First-principles data

gaseous YH(OiPr)2, name: hydridodiisopropoxoyttrium by G0W0@ωB97X-D3(BJ)//ωB97X-D3(BJ) (remark: not checked against measurements) → binding energy of occupied level 7 (counted from the highest, with levels of like energy grouped) 14.7 eV, binding energy of occupied level 8 (counted from the highest, with levels of like energy grouped) 15.2 eV, binding energy of occupied level 9 (counted from the highest, with levels of like energy grouped) 16.0 eV, binding energy of occupied level 10 (counted from the highest, with levels of like energy grouped) 19.0 eV, binding energy of occupied level 11 (counted from the highest, with levels of like energy grouped) 22.4 eV, binding energy of occupied level 12 (counted from the highest, with levels of like energy grouped) 24.1 eV